First-principles data

Compound; System; Functional; Remark; Shortest Al–Al bond length [angstrom]; Maximum bond distance r_max(Al–Al) [angstrom]; Distance from surface Al to the bonded W atom of the adsorbate [angstrom]
pristine aluminum (111) substrate; "surface Al atom (bonded to 9 Al, and to W of the adsorbate; 0.1 Å below the adsorbate-free surface's top heavy atom) beside intact adsorbed WCl5, surface coverage 0.91 nm⁻²"; r2SCAN+rVV10; may be in another magnetic state; 2.71; 3.01; 2.59